Simulation summary

With DFT-PBEsol, we obtain for a (110)-oriented SrZrO3/BaZrO3 perovskite superlattice (1 + 1 cation monolayers per repeat, unstressed cell, P42/nmc, pseudocubic axes (a ≤ b), single domain, 0 K, clamped (fixed strain)) (remark: not checked against measurements; functionals disagree on whether it's polar; its symmetry isn't settled) a lower bound on the mean static permittivity of 130, an out-of-plane ε_s of 48.4, a static relative permittivity along the a axis of 48.4, a total (electronic + ionic) dielectric constant along b of 48.4 and a lower bound on the static permittivity along c of 300.